## hydroxylated w-ZnO(0001) with a bridging OH coverage of 5.6 nm⁻², Ti atom (in C9H21O3Ti; bonded to 3 O, and to 2 O of the surface) of the adsorbed product of the step O-H* + Ti(OiPr)4 → O-Ti(OiPr)3* + iPrOH, surface concentration Γ = 0.92 nm⁻²
PBEsol ΔSCF on r2SCAN+rVV10 geometries results
remark: not checked against measurements; the slab has an unscreened polarization field; the product may have lower forms; less sure for a transition metal in a compound
core-level Ti 2p3/2 binding-energy shift (relative to Ti bonded to 4 O in gaseous Ti(OiPr)4): -2.74 eV